When zincblende ZnSe (F-43m) is calculated with vdW-DF2, the isotropic modulus of rigidity is 23.5 GPa, the polycrystalline Young's modulus E is 60.4 GPa, the Poisson's ratio (polycrystalline average) is 0.283, the elastic constant C<sub>11</sub> is 66.5 GPa, the elastic constant C<sub>12</sub> is 36.4 GPa and the elastic constant C<sub>13</sub> is 36.4 GPa. When it is measured, the shear modulus is 29.1 GPa, the Young's modulus is 70.3 GPa, the Poisson's ratio is 0.28 (polycrystal, CVD), the C11 is 85.9 GPa (zinc blende) and the C12 is 48.8 GPa (298 K).
When scheelite-type GdLiF<sub>4</sub> is calculated with BLYP, the isotropic modulus of rigidity is 30.8 GPa, the polycrystalline Young's modulus E is 80.9 GPa, the Poisson's ratio (polycrystalline average) is 0.312, the elastic constant C<sub>11</sub> is 105 GPa, the elastic constant C<sub>12</sub> is 46.3 GPa and the elastic constant C<sub>13</sub> is 53.6 GPa.
When cubic Laves phase Al<sub>2</sub>Y is calculated with vdW-DF3-opt2, the isotropic modulus of rigidity is 62.9 GPa, the polycrystalline Young's modulus E is 151 GPa, the Poisson's ratio (polycrystalline average) is 0.197, the elastic constant C<sub>11</sub> is 178 GPa, the elastic constant C<sub>12</sub> is 35.3 GPa and the elastic constant C<sub>13</sub> is 35.3 GPa. Experimentally, it has a C11 of 171 GPa.
When paraguanajuatite (Bi<sub>2</sub>Se<sub>3</sub>) is calculated with r²SCAN, the isotropic modulus of rigidity is 14.5 GPa, the polycrystalline Young's modulus E is 35.9 GPa, the Poisson's ratio (polycrystalline average) is 0.234, the elastic constant C<sub>11</sub> is 76.4 GPa, the elastic constant C<sub>12</sub> is 20.9 GPa and the elastic constant C<sub>13</sub> is 9.9 GPa. Experimentally, Bi2Se3 (R-3m) has a Young's modulus of 58.6 GPa (thin film on sapphire, approximate value).